Computed values

[r2SCAN] Li3BaCd2P3 in No. 160: magnetic moment = 0.00 μB per atom